Compound  System  Method  Remark  Result
monoclinic HfO2(001) (aminated, bridging NH2: 3.8 nm⁻², bridging OH: 3.8 nm⁻²)  reaction O-H* + HfCl4 → O-HfCl3* + HCl at a full inhibitor layer of aniline (bound by aniline + NH2* → C6H6N* + NH3; 3.8 per nm²), 1.06 nm² cell  rev-vdW-DF2//r²SCAN+rVV10  not checked against measurements; the slab has a lower form  E(separated products) − E(separated reactants) 0.15 eV
amorphous SiO2 with 4.1×10¹⁴ OH/cm²  reaction CoCp(CO)2 → Co(C5H5)(CO)* + CO (CoCp(CO)2 = dicarbonyl(cyclopentadienyl)cobalt) at a full inhibitor layer of bis(dimethylamino)dimethylsilane (bound by SiMe2(NMe2)2 + H* → SiC4H12N* + C2H7N; 2.1 per nm²), 1.45 nm² cell  HSE06-D3(BJ)//r²SCAN+rVV10  not checked against measurements; one patch of a glass that a learned potential made; the slab has a lower form  reaction energy with the products still adsorbed, referenced to the separated reactants 1.21 eV; E(separated products) − E(separated reactants) 1.38 eV
(110) face of silicon in which every outermost atom carries one hydrogen atom  reaction Si-H* + HfCl4 → Si-HfCl3* + HCl, 1.25 nm² cell  ωB97M-V//r²SCAN+rVV10  not checked against measurements  reaction energy with the products still adsorbed, referenced to the separated reactants 1.37 eV; E(separated products) − E(separated reactants) 1.58 eV; energy cost of desorbing the volatile by-product 0.20 eV
amorphous Si2N2O functionalized with NH2 at 1.7/nm², OH at 3.4/nm² and NH at 3.4/nm²  reaction N-H* + RuCp2 → N-Ru(C5H5)* + CpH (RuCp2 = bis(cyclopentadienyl)ruthenium), 1.18 nm² cell  ωB97M-V//r²SCAN+rVV10  not checked against measurements; its edge-sharing tetrahedra may be unusually reactive; one patch of a glass that a learned potential made; the slab has a lower form  reaction energy with the products still adsorbed, referenced to the separated reactants 1.14 eV; E(separated products) − E(separated reactants) 2.68 eV; energy cost of desorbing the volatile by-product 1.54 eV
clean TiN(100)  reaction [C8H17O3P]H* + MoO2Cl2 → [C8H17O3P]MoOCl2(OH)* at a full inhibitor layer of octylphosphonic acid (bound by OctPO3H2 → PC8H18O3* + ½ H2; 5.0 per nm²), less one molecule per cell,, 1.78 nm² cell  r²SCAN+rVV10  not checked against measurements; its electronic state is in doubt  reaction energy with the products still adsorbed, referenced to the separated reactants -1.95 eV
disordered RuO2 layer on Ru(0001), with 3.8 OH per nm² (a model of ruthenium's native oxide)  reaction C6H6N* + H2O → aniline + OH* at a full inhibitor layer of aniline (bound by aniline + OH* → C6H6N* + H2O; 3.8 per nm²), 1.57 nm² cell  RPBE//r²SCAN+rVV10  r2SCAN+rVV10 missed its lab check on layers' densities and losses; its electronic state is in doubt; one patch of a glass that a learned potential made  reaction energy with the products still adsorbed, referenced to the separated reactants 1.07 eV; E(separated products) − E(separated reactants) 0.10 eV
bare Pnma-NiSi(010) (b < a, c)  reaction Ru(EtCp)2 → C14H17Ru* + H* (by C-H scission; Ru(EtCp)2 = bis(ethylcyclopentadienyl)ruthenium), 1.13 nm² cell  r²SCAN+rVV10  not checked against measurements; the slab has a lower form  reaction energy with the products still adsorbed, referenced to the separated reactants -1.84 eV
Ru(0001) at full monolayer H* coverage on fcc sites  reaction MoOCl4 → MoCl4* + O*, 1.01 nm² cell  rev-vdW-DF2//r²SCAN+rVV10  not checked against measurements  energy of the adsorbed products relative to the separated reactants, with surface annealing 0.35 eV
amorphous MoO3 with 4.1 × 10¹⁴ OH/cm² (model of Mo native oxide)  reaction O-H* + Mo(C6H6)2 → O-Mo(C6H6)(C6H6·H)*, 1.46 nm² cell  HSE06-D3(BJ)//r²SCAN+rVV10  not checked against measurements; a structure isn't fully relaxed; one patch of a glass that a learned potential made  reaction energy with the products still adsorbed, referenced to the separated reactants -2.16 eV
bare Co(0001)  reaction CoCp(CO)2 → Co(CO)2* + C5H5* (CoCp(CO)2 = dicarbonyl(cyclopentadienyl)cobalt) at a full inhibitor layer of (dimethylamino)trimethylsilane (bound by SiMe3(NMe2) → SiC5H14N* + ½ H2; 2.0 per nm²), 1.47 nm² cell  optB88-vdW//r²SCAN+rVV10  not checked against measurements; other bonds change too; the inhibitors move aside, over an unknown barrier  reaction energy with the products still adsorbed, referenced to the separated reactants -1.01 eV
Ge(100)-(2×1), with one H on each dimer atom  reaction MoF6 → MoF5* + F*, 1.28 nm² cell  optB88-vdW//r²SCAN+rVV10  not checked against measurements  reaction energy with the products still adsorbed, referenced to the separated reactants 0.78 eV
bare (111) face of copper  reaction AlHMe2 → AlHMe* + Me* (AlHMe2 = hydridodimethylaluminium) at a full inhibitor layer of aniline (bound by aniline → C6H6N* + ½ H2; 5.4 per nm²), 1.48 nm² cell  rev-vdW-DF2//r²SCAN+rVV10  not checked against measurements; includes a rearrangement of the surface; other bonds change too; the inhibitors move aside, over an unknown barrier  reaction energy with the products still adsorbed, referenced to the separated reactants -0.49 eV
amorphous Si3N4 with 4.3 NH2 and 4.3 NH per 100 Å² of surface  reaction N-H* + Ru(tmm)(CO)3 → N-Ru(CO)3(tmm·H)* (Ru(tmm)(CO)3 = tricarbonyl(trimethylenemethane)ruthenium) at a full inhibitor layer of phenol (bound by phenol → C6H5O* + H*; 1.7 per nm²), 1.16 nm² cell  ωB97M-V//r²SCAN+rVV10  not checked against measurements; its edge-sharing tetrahedra may be unusually reactive; one patch of a glass that a learned potential made; the slab has a lower form  reaction energy with the products still adsorbed, referenced to the separated reactants 0.23 eV
H/Si0.5Ge0.5(100)-(2×1) (two H per dimer, one on each atom)  reaction Ge-H* + MoCl5 → Ge-Cl* + MoHCl4, 1.22 nm² cell  HSE06-D3(BJ)//r²SCAN+rVV10  not checked against measurements; one random arrangement of the alloy  reaction energy with the products still adsorbed, referenced to the separated reactants -1.06 eV; E(separated products) − E(separated reactants) -0.22 eV; energy cost of desorbing the volatile by-product 0.85 eV
bare W(110)  reaction C11H26NSi* + H2O → C11H27NSi + OH* at a full inhibitor layer of (dimethylamino)dimethyl(octyl)silane (bound by SiMe2(nOct)(NMe2) → SiC11H26N* + CH3*; 1.3 per nm²), 1.48 nm² cell  r²SCAN+rVV10  this method missed its lab check on layers' densities and losses  E(separated products) − E(separated reactants) 1.86 eV; energy of the separated products relative to the separated reactants, with surface annealing 1.74 eV
bare Mo(110)  reaction [C8H17O3P]H* + MoCl5 → [C8H17O3P]MoCl4* + HCl at a full inhibitor layer of octylphosphonic acid (bound by OctPO3H2 → PC8H18O3* + ½ H2; 5.9 per nm²), less one molecule per cell,, 1.54 nm² cell  optB88-vdW//r²SCAN+rVV10  not checked against measurements; the reference layer relaxed to a lower form  E(separated products) − E(separated reactants) 0.48 eV
Mo(PhEt)2-exposed amorphous Al2O3 (7.2 OH·nm⁻²) carrying O-Mo(PhEt)(PhEt·H)* from reaction with O-H*  reaction Mo(PhEt)(PhEt·H)* + H2 → MoH(PhEt)* + PhEt·H2, 2.22 nm² cell  rev-vdW-DF2//r²SCAN+rVV10  not checked against measurements; one patch of a glass that a learned potential made; the slab has a lower form  reaction energy with the products still adsorbed, referenced to the separated reactants 0.63 eV; E(separated products) − E(separated reactants) 1.81 eV; energy cost of desorbing the volatile by-product 1.18 eV
amorphous WO3 surface bearing 4.1 OH groups per square nanometer, a model of the native oxide on W metal  reaction C5H13O2Si* + H* → C3H8 + C2H6O2Si* at a full inhibitor layer of trimethoxy(propyl)silane (bound by Si(nPr)(OMe)3 + H* → SiC5H13O2* + CH4O; 2.0 per nm²), 1.46 nm² cell  r²SCAN+rVV10  this method missed its lab check on layers' densities and losses; a structure isn't fully relaxed; one patch of a glass that a learned potential made  ΔEr (gaseous product desorbed) 1.78 eV; energy cost of desorbing the volatile by-product 0.04 eV
clean C54-TiSi2(001) surface  reaction C4H10O3P* + H2O → BuPO3H2 + OH* at a full inhibitor layer of butylphosphonic acid (bound by BuPO3H2 → PC4H10O3* + H*; 3.8 per nm²), 1.57 nm² cell  rev-vdW-DF2//r²SCAN+rVV10  r2SCAN+rVV10 missed its lab check on layers' densities and losses; the slab has a lower form  reaction energy with the products still adsorbed, referenced to the separated reactants 0.03 eV; E(separated products) − E(separated reactants) 2.67 eV; energy cost of desorbing the volatile by-product 2.64 eV